First-principles data

With RPBE//rev-vdW-DF2, we obtain for dissociation of adsorbed cyclo[CH$_2$CH$_2$CH$_2$CH$_2$CH$_2$CH$_2$] into cyclo[CH$_2$CH$_2$CH$_2$CH$_2$CH$_2$CH]* and H* on Rh(111) (remark: not checked against measurements) a reaction energy with each species adsorbed separately of 0.44 eV. With HSE06-D3(BJ)//r2SCAN+rVV10, we obtain for the reaction Ru(PhEt)(Et-chd·H)* + H2 → RuH(PhEt)(Et-chd·H)* + H* (with that H on an atom that held the fragment) on amorphous Al$_2$O$_3$ (7.2 OH/nm²) after the reaction O-H* + Ru(PhEt)(Et-chd) → O-Ru(PhEt)(Et-chd·H)* (1.11 nm² supercell) (remark: not checked against measurements; a product has no bond to the surface, and might desorb; one patch of a glass that a learned potential made; other bonds change too; the reference surface relaxed to a lower form; the slab has a lower form; the surface rearranged as it relaxed) a ΔE$_{rxn}$ (separated reactants → adsorbed products) of -1.34 eV. Calculations on the reaction Mo(N(CH3)2)2(NH2)* → Mo(N(CH3)2)2(NH)* + H* on Mo/N-terminated β-Mo2N(001) with RPBE//rev-vdW-DF2 (remark: this method puts whole depositions too far uphill) yield a reaction energy with each species adsorbed separately of 0.41 eV. With r2SCAN+rVV10//rev-vdW-DF2, we obtain for the reaction Ti(N(CH3)2)(NH2)(Cp)* + H* → Ti(NH2)(Cp)* + HN(CH3)2* on N/Ti-terminated TiN(100) (remark: this method puts whole depositions too far uphill) a reaction energy with each species adsorbed separately of 0.50 eV. With rev-vdW-DF2, we obtain for the reaction Ru(PhEt)(chd)* + O* → Ru(cyclo[CH2CHCHCHCHCH])(PhEt)* + OH* on Ru(10-15) (PhEt: ethylbenzene, chd: 1,3-cyclohexadiene) (remark: this method puts whole depositions too far uphill; a bond is so stretched that an adsorbate may be little more than its pieces) a reaction energy with each species adsorbed separately of -0.05 eV. With r2SCAN+rVV10//rev-vdW-DF2, we obtain for the reaction Rh(Me-amd)(CO)2* + H* → Rh(CO)2* + HMe-amd* on Al/Rh-terminated RhAl(110) (HMe-amd: N,N'-dimethylacetamidine, Me-amd: N,N'-dimethylacetamidinate) (remark: this method puts whole depositions too far uphill) a reaction energy with each species adsorbed separately of -0.18 eV. Calculations on the reaction cyclo[C(CH2CH3)(SiH3)CHCHCHCH]* → cyclo[C(CH2CH3)(SiH2)CHCHCHCH]* + H* on Si-terminated IrSi(011) (axes b < a < c) with r2SCAN+rVV10//rev-vdW-DF2 (remark: not checked against measurements) yield a reaction energy with each species adsorbed separately of -1.77 eV. With r2SCAN+rVV10, we obtain for the reaction BuSH → SBu* + H* (by S-H scission, opening one of the surface's Si-O bonds; BuSH = butanethiol) on alpha-cristobalite SiO$_2$(101) with 4.9 surface hydroxyls per nm² present as single silanols (1.63 nm² supercell) (remark: not checked against measurements) a ΔE$_{rxn}$ (separated reactants → adsorbed products) of 0.96 eV. With HSE06-D3(BJ)//r2SCAN+rVV10, we obtain for the reaction C (adatom) + Ge (top layer) → C (top layer) + Ge (adatom) (an adatom's exchange into the top layer) on clean Si(001)-2x1, Ge top layer (2.36 nm² surface cell) (remark: not checked against measurements) a reaction energy of -1.38 eV and a ΔE to the best-site product found of -1.60 eV. Calculations on the reaction WF5* → WF4* + F* (further dissociation; following WF6 → WF5* + F*; the grafted W is bonded to three Ir of the surface) on clean iridium (111) surface (1.02 nm² surface cell) with RPBE//r2SCAN+rVV10 (remark: not checked against measurements) yield a reaction energy of -0.06 eV. Calculations on SiH$_3$N(CH$_3$)$_2$(ads) → SiH$_2$N(CH$_3$)$_2$(ads) + H(ads) on the W(110) surface with optB88-vdW//rev-vdW-DF2 (remark: not checked against measurements) yield a reaction energy with each species adsorbed separately of -0.24 eV. With rev-vdW-DF2//r2SCAN+rVV10, we obtain for the reaction Ru(tmm)(CO)3 → Ru(tmm)(CO)2* + CO (Ru(tmm)(CO)3 = tricarbonyl(trimethylenemethane)ruthenium) on amorphous Si$_3$N$_4$ with F and NH surface densities of 4.3 and 4.3 nm⁻², respectively (1.16 nm² supercell) (remark: not checked against measurements; its edge-sharing tetrahedra may be unusually reactive; one patch of a glass that a learned potential made; the slab has a lower form) a ΔE$_{rxn}$ (separated reactants → adsorbed products) of 0.81 eV, a reaction energy to the fully separated products, referenced to the separated reactants of 0.98 eV and an energy required to desorb the gaseous product of 0.17 eV. Calculations on the reaction HCl(g) → Cl* + H* (dissociative adsorption; Cl goes to the Ga adatom and H to the N rest atom) at an adatom and the nearest rest atom (bare Ga and bare N) on GaN(000$\bar{1}$)-(2×2)-Ga_ad, clean surface (1.05 nm² surface cell) with HSE06-D3(BJ)//r2SCAN+rVV10 (remark: not checked against measurements) yield an E$_{rxn}$ (product vs. separated reactants) of -4.13 eV. With r2SCAN+rVV10//rev-vdW-DF2, we obtain for the reaction Ti(CH3CH(CH2)CH3)Br3* → Ti(CH3C(CH2)CH3)Br3* + H* on Al-terminated γ-TiAl(110) (remark: this method puts whole depositions too far uphill; the slab's lower magnetic state isn't used) a reaction energy with each species adsorbed separately of 0.18 eV. Calculations on *SiF$_3$ → *SiF$_2$ + *F on TaSi$_2$(10$\bar{1}$2) (Si-terminated) with optB88-vdW//rev-vdW-DF2 (remark: not checked against measurements) yield a reaction energy with each species adsorbed separately of 0.43 eV. Calculations on the etch step (*Si)SnF3 + *Si-F → *Si + *Si + SnF4(g) (SnF4 leaving, with a neighbour's F; once the site has reacted with 2 F2; Sn in place of the reacting Si atom) on Si(100)-(2×1), with one F on each dimer atom (1.18 nm² cell) with HSE06-D3(BJ)//r2SCAN+rVV10 (remark: r2SCAN+rVV10 missed its lab check on desorption; may include the relief of strain in an etched pit) yield a ΔE$_r$ (final state: separated products) of 3.03 eV. With r2SCAN+rVV10//rev-vdW-DF2, we obtain for CH$_3$CCH$_2$* → CH$_3$CCH* + H* on C49 TiSi$_2$(021) (Si-terminated, a < c < b setting) (remark: not checked against measurements) a reaction energy with each species adsorbed separately of -0.15 eV. With r2SCAN+rVV10, we obtain for the reaction Si-N + NH3 → Si-NH2 + H-N of one molecule with one Si-N bond in amorphous Hf2Si2O5N2 (lowest found in a search over such bonds) (remark: this method missed its lab check on reaction energies; a learned potential made the glass; the search is unsure in glasses with a metal) a ΔE$_{rxn}$ (vs. free molecule + empty glass, negative = favourable) of -1.48 eV. Calculations on the reaction Ti(CH3CH(CH3)O)4* → Ti(CH3CH(CH3)O)3(CH3C(CH3)O)* + H* on Al-terminated Al3Ti(110) with r2SCAN+rVV10//rev-vdW-DF2 (remark: this method puts whole depositions too far uphill) yield a reaction energy with each species adsorbed separately of 0.59 eV. With optB88-vdW//r2SCAN+rVV10, we obtain for the reaction O-H* + Ru(tmm)(CO)3 → O-Ru(CO)3(tmm·H)* (Ru(tmm)(CO)3 = tricarbonyl(trimethylenemethane)ruthenium) at a full inhibitor layer of aniline (bound by aniline + OH* → C6H6N* + H2O; 3.8 per nm²), less one molecule per cell, on model ruthenium native oxide, disordered RuO$_2$ on Ru(0001), OH density 3.8 per nm² (1.57 nm² supercell) (remark: not checked against measurements; its electronic state is in doubt; one patch of a glass that a learned potential made; other bonds change too) a ΔE$_{rxn}$ (separated reactants → adsorbed products) of -0.56 eV. With rev-vdW-DF2, we obtain for NH$_2$N(ads) → NH$_2$(ads) + N(ads) on the Mo(110) surface (remark: not checked against measurements) a reaction energy with each species adsorbed separately of -1.86 eV. With r2SCAN on r2SCAN+rVV10 geometries, we obtain for the reaction Sn-O + HF → Sn-F + H-O of one molecule with one Sn-O bond in amorphous SnO2 (at one 2.02 Å bond picked as typical, with the attacked Sn bonded to 6 O, and the leaving O to 3 Sn at angles of 123° and 139° to the bond) (remark: the same calculation in r2SCAN+rVV10 missed its lab check on reaction energies; a learned potential made the glass; other bonds change too; the search is unsure in glasses with a metal; the molecule splits at another bond first; the attacked bond doesn't fully break) a ΔE$_{rxn}$ (vs. free molecule + empty glass, negative = favourable) of 0.11 eV. With PBE0-D3(BJ) on r2SCAN+rVV10 geometries, we obtain for the reaction Si-O + HBr → Si-Br + H-O of one molecule with one Si-O bond in P2O5-SiO2 glass with an atomic ratio Si:P of 8:1 (model composition Si$_{32}$P$_4$O$_{74}$) (representative scissile bond of 1.62 Å, attacked Si center 4-fold coordinated by O, departing O 2-fold by Si with a bond angle of 148°) (remark: the same calculation in r2SCAN+rVV10 missed its lab check on reaction energies; the glass is a bond-switching model) a ΔE$_{rxn}$ (vs. free molecule + empty glass, negative = favourable) of 1.22 eV. Calculations on hydrogen loss from adsorbed HCHO (HCHO* → HCO* + H*) on the Ni/Si-terminated NiSi(010) slab with bulk axes b < a < c with r2SCAN+rVV10//rev-vdW-DF2 (remark: not checked against measurements) yield a reaction energy with each species adsorbed separately of 0.24 eV.